{"formula": "hexagonal lead monoxide", "sg": "P6_3mc", "case": "substitutional antimony on the lead site (Sb(Pb)) (site 2 of 2), 1 in 16", "xc": "r2SCAN+rVV10+SOC", "substitution energy [eV]": 0.55}
{"formula": "TiS2", "sg": "P-3m1", "case": "Cu substituting for Ti, 1 in 9", "xc": "LDA", "remark": "doubtful: it includes the strain energy of another functional's geometry", "substitution energy [eV]": 5.29}